formula & symmetry & case & theory & remark & density of states N(E) averaged over approximately E$_{F}$ ± 0.4 eV [states/eV per atom] \\
\hline
BaPd5 & P6/mmm & Sr substituting for Ba, 1 in 6 & r2SCAN+D3(BJ)+SOC & - & 0.834 \\
Mg5Zn3 & C2/m & Au substituting for Zn (next to 8 Mg and 4 Zn), 1 in 12 & DFT-HSE06 & doubtful & 0.278 \\